Bi3InS6 (R3m) / r2SCAN+rVV10 / r2SCAN BTE mean free path Λ50 at 50% thermal conductivity accumulation at room temperature 19.0 nm / isotopically pure average lattice thermal conductivity at room temperature (r2SCAN, BTE) 1.46 W/(m K) / four-phonon scattering rate of heat-carrying phonons normalized to their total rate at room temperature (Boltzmann equation, r2SCAN functional) 13.9 % / highest principal lattice thermal conductivity (LTC) at room temperature from an r2SCAN phonon BTE calculation 1.92 W/(m K)
ScMo2O6 (P21/c) / r2SCAN / r2SCAN BTE mean free path Λ50 at 50% thermal conductivity accumulation at room temperature 38.3 nm / four-phonon scattering rate of heat-carrying phonons normalized to their total rate at room temperature (Boltzmann equation, r2SCAN functional) 3.6 %
MgRuO4 (P2/c) / r2SCAN / r2SCAN BTE mean free path Λ50 at 50% thermal conductivity accumulation at room temperature 24.0 nm / four-phonon scattering rate of heat-carrying phonons normalized to their total rate at room temperature (Boltzmann equation, r2SCAN functional) 5.1 % / fraction of bulk lattice thermal conductivity retained at a grain size of 50 nm at room temperature (r2SCAN) 63 %
crednerite CuMnO2 / r2SCAN / r2SCAN BTE mean free path Λ50 at 50% thermal conductivity accumulation at room temperature 91.7 nm / four-phonon scattering rate of heat-carrying phonons normalized to their total rate at room temperature (Boltzmann equation, r2SCAN functional) 13.2 %
SrIn2As2 (P63/mmc) / r2SCAN / r2SCAN BTE mean free path Λ50 at 50% thermal conductivity accumulation at room temperature 34.0 nm / four-phonon scattering rate of heat-carrying phonons normalized to their total rate at room temperature (Boltzmann equation, r2SCAN functional) 7.3 % / lattice thermal conductivity enhancement on isotopic purification at room temperature (r2SCAN) 0.27 %
tin(II) phosphate (Sn3(PO4)2) (P21/c) / r2SCAN / r2SCAN BTE mean free path Λ50 at 50% thermal conductivity accumulation at room temperature 8.9 nm / four-phonon scattering rate of heat-carrying phonons normalized to their total rate at room temperature (Boltzmann equation, r2SCAN functional) 25.4 %
CuSbS (Pnma) / r2SCAN / r2SCAN BTE mean free path Λ50 at 50% thermal conductivity accumulation at room temperature 62.6 nm / four-phonon scattering rate of heat-carrying phonons normalized to their total rate at room temperature (Boltzmann equation, r2SCAN functional) 15.9 %
AgIn2AsSe2 (I-4m2) / r2SCAN+rVV10 / r2SCAN BTE mean free path Λ50 at 50% thermal conductivity accumulation at room temperature 10.0 nm / four-phonon scattering rate of heat-carrying phonons normalized to their total rate at room temperature (Boltzmann equation, r2SCAN functional) 35.7 %